Calculated properties

When the reaction Ti-O + CH3OH → Ti-OCH3 + H-O of one molecule with one Ti-O bond in TiO2 in the amorphous state (one bond selected for low E_product, r = 1.93 Å, θ(Ti–O–Ti) = 155°, nearest neighbors of attacked Ti: 5 O, of leaving O: 2 Ti) is calculated with rev-vdW-DF2 on r2SCAN+rVV10 geometries (remark: barely checked against measurements; a learned potential made the glass; other bonds change too; probably about 0.2 eV too low, to judge by coupled cluster on molecules; the search is unsure in glasses with a metal; the attacked bond doesn't fully break; includes a lasting rearrangement of the glass), the transition-state energy (relative to the free gas and the empty glass) is 1.22 eV.
When an added B atom (bonded to 3 N at 1.46 to 1.50 Å; 6.6 Å into the amorphous Si3N4 from the interface) at a Si dangling bond (backed by three N) with B in place of the Si (charge -2; 6.6 Å into the amorphous Si3N4 from the interface) in a stack of Si3N4 capped with SiO2 is calculated with r2SCAN ΔSCF on HSE06 geometries (remark: atoms' shifts narrowly missed their lab check; one small model of the interface; its carriers may lie in a trap of the stack's own), the core-level B 1s binding energy (from the valence band maximum of amorphous Si3N4, calibrated to one measured line) is 189.30 eV.
When cyclic CCH(O)CH2CH2CHCHCH2CH2 adsorbed on the Rh(100) surface is calculated with rev-vdW-DF2, the net Bader charge on the adsorbate is -0.65 e, the work function change on adsorption (one adsorbate per 1.16 nm²) is -1.08 eV and the highest harmonic wavenumber of the adsorbate is 2991 cm-1.
When an O atom (bonded to 2 In and 2 Zn; 3.27 Å from the defect) at an O vacancy holding one H (charge +1; as H on metal; the missing O was bonded to 1 In and 2 Zn; nearest metals Zn at 1.7 Å, Zn at 1.9 Å, In at 2.2 Å, Zn at 3.3 Å and Zn at 3.5 Å) in amorphous In-Zn-O with In:Zn = 1:1 is calculated with HSE06 on r2SCAN geometries (remark: such values missed their lab check; a learned potential made the glass), the quadrupole coupling C_Q of ¹⁷O is -1.84 MHz.
We ran r2SCAN ΔSCF on r2SCAN+rVV10 geometries on a surface As atom (bonded to 3 In, and to Hf of the adsorbate; 0.4 Å below the adsorbate-free surface's top heavy atom) beside the adsorbed product of the step HfCl4 → HfCl3* + Cl* on clean InAs(110) (coverage = 0.64/nm2) (remark: its lab check passed, but had no case like this; the product may have lower forms) and found that its core-level As 3d5/2 binding-energy shift (relative to the substrate's own line) is 0.25 eV, its initial-state part of the As 3d5/2 shift (relative to the substrate's own line) is -0.01 eV and its final-state (screening) part of the As 3d5/2 shift (relative to the substrate's own line) is 0.26 eV.
When a Si•(Si₂Ge) dangling bond near the SiO2/Si0.5Ge0.5(001) interface with the Si0.5Ge0.5 held to the Si in-plane lattice (0.8 Å into the Si0.5Ge0.5 from interface 2, total charge 0, reaction: Si• + HCl → Si-Cl + H) is calculated with r2SCAN+rVV10 + transition-state theory with a kT/h prefactor (remark: one path at one site in one model; a route with other bond changes is lower; the released atom ends up bonded, not free; more than one step, with one saddle converged; not checked against measurements), the log10 of the zero-point-corrected forward rate per second (at 125 °C) is 9.1, the log10 of the zero-point-corrected forward rate per second (at 400 °C) is 10.9, the log10 of the zero-point-corrected reverse rate per second (at 125 °C) is -3.4 and the log10 of the zero-point-corrected reverse rate per second (at 400 °C) is 3.5.
We ran r2SCAN+rVV10//rev-vdW-DF2 on RhF6 adsorbed on Si-terminated MnP-type RhSi(011) (axes b < a < c) precovered with 7.6 CH3 per nm² (1.58 nm² cell) (remark: the same calculation in rev-vdW-DF2 missed its lab check on clean surfaces; the layer rearranges into a higher form than its reference, and a lower one may exist; the search may have missed a lower arrangement of the layer) and found that its adsorption energy (negative if bound) is -5.40 eV.
When substitutional rhodium on the gallium site (Rh_Ga) in alpha-GaN (charge 0, spin 1, about C3v symmetry, nucleus: Ga with 4 N at 1.94 to 1.96 Å, 3.22 Å from the atom with the most spin, mean of 3 alike) is calculated with r2SCAN on HSE06 geometries, the net spin on the atom (in its Voronoi cell) is 0.006 electrons.